Computed values

MgSiO3 post-perovskite [Cmcm], +2% uniaxial strain along [010]
functional: DD-r2SCANH
theoretical minimum direct energy gap: 8.783 eV
experiment: unstrained MgSiO3 (enstatite, Pbca): band gap 8.8 eV (300 K, normal-incidence specular reflectance)

MgPbSn2Te4 [P2/m, No. 10]
functional: BEEF-vdW
theoretical minimum direct energy gap: 0.599 eV